1. B2La2NiPdRh4 in I4/mmm: HISS atomic volume 15.1 A^3/atom
2. N3NbTaTi in Amm2: HSE06 (remark: doubtful: it includes the strain energy of another functional's geometry) heat of formation -1.32 eV atom⁻¹
3. Pb3MgPtTe5 in R3m: PET-OMat-S (machine-learned potential) heat of formation -0.38 eV atom⁻¹
4. Si4C3Ge in I-42m, +0.8% uniaxial strain along [001]: LDA atomic volume 12.4 A^3/atom
5. K6O2Te in P-31m: r²SCAN heat of formation -1.16 eV atom⁻¹
6. CaCu2Si2Sr in P4mm: PET-OMat-S (machine-learned potential) atomic volume 20.7 A^3/atom
7. HfMgPt2Sr in F222: MACE-MPA-0 (machine-learned potential) atomic volume 23.0 A^3/atom
8. Sr2RuGa in R3m, at 4.5 GPa: PBEsol atomic volume 27.3 A^3/atom
9. C11b PdTi2, (110) in-plane biaxial strain of +1.5%: sX-LDA electronic DOS in a window of about ±0.2 eV centered on the Fermi energy 0.590 states/eV per atom, average Fermi velocity 4.571 10⁵ m/s
10. NbSnTi2 in Fm-3m: rMS-RPBEl atomic volume 17.8 A^3/atom
11. Cs3KH4O4 in P1: HLE16 calculated band-gap energy 5.70 eV
12. Au2ClCs2HRb2 in P2/m: PET-OMat-S (machine-learned potential) polycrystalline shear wave velocity 1.113 km s⁻¹, θ_D from the mean sound velocity 106.0 K
13. STe5Zr3 in P3m1: r²SCAN+rVV10 atomic volume 29.6 A^3/atom
14. AuGa in Pnma: PBEsol heat of formation -0.26 eV atom⁻¹
15. GeSiS4 in I-4: PBEsol on HSE06 bands+SOC spherically averaged electron mobility μ_n (300 K) 24.73 cm² V⁻¹ s⁻¹, μ_e in the basal plane at 300 K 18.77 cm² V⁻¹ s⁻¹, 300 K electron mobility along the crystallographic c-axis 36.64 cm² V⁻¹ s⁻¹, directionally averaged hole mobility at 300 K 12.11 cm² V⁻¹ s⁻¹, μ_h in the basal plane at 300 K 12.47 cm² V⁻¹ s⁻¹, c-axis hole mobility at 300 K 11.38 cm² V⁻¹ s⁻¹
16. Br6HfMn in R-3: PBEsol lowest q = 0 optical phonon frequency ν_opt (minus sign if imaginary) 56.16 cm⁻¹